Calculations on Ba2LaNbO6 (Fm-3m) with hybrid DFT (HSE06) yield a calculated band gap of 4.60 eV. With optB88-vdW, we obtain for Br4CN2S3 (Pna2_1) (remark: doubtful) an electron effective mass m* of 6.80 m0. Calculations on Br2HgMn (C2/m) (on the lattice of MnHgCl2) with DFT (PBEsol) yield a maximum spin magnetic moment on a single atom of 4.189 μ_B. With r²SCAN+D4, we obtain for AuLuSi (P-6m2) (+2.25% uniaxial strain along [0001]) a density of states N(E) averaged over approximately E_F ± 0.2 eV of 0.313 states/eV per atom. With DFT (PBEsol), we obtain for ErFeGa5 (P4/mmm) an average volume per atom of 16.4 Å³/atom. With SevenNet-0 (machine-learned potential), we obtain for LaLi5 (F-43m) a B_0 of 22 GPa. With DFT (LDA), we obtain for C6HfSi4V (Cm) (remark: doubtful: it includes the strain energy of another functional's geometry) a formation energy from the elements of 0.02 eV/atom. With r²SCAN+rVV10, we obtain for CdGe2I2O2 (C2/m) a formation energy from the elements of -0.99 eV/atom. Calculations on Ag2MgS4Sn (I-42m) with PET-OMat-S (machine-learned potential) yield a lowest Γ-point phonon frequency excluding acoustic modes (imaginary reported as negative) of 40.61 cm⁻¹. As measured, unstrained SnTe (Fm-3m) has a density of 6.478 g/cm³. Calculations on stannous telluride (Pnma) (-0.5% uniaxial strain along [010]) with r²SCAN+rVV10 yield a unit cell dimension a of 12.25 Å, a lattice parameter b of 4.404 Å, a length of lattice vector c of 4.801 Å, a ρ_calc of 6.319 g cm⁻³, an average nearest-neighbor distance of 2.954 Å and a minimum first-shell distance around Te of 2.954 Å. With PET-OMat-S (machine-learned potential), we obtain for BaF6PbSr (Imm2) (+2% uniaxial strain along [100], other dimensions held) a strain energy E_s of 2.072 meV per atom and an applied uniaxial stress (σ > 0 for tension) of 1.767 GPa. With BEEF-vdW, we obtain for In3Ru (P4_2/mnm) a formation energy from the elements of -0.11 eV/atom.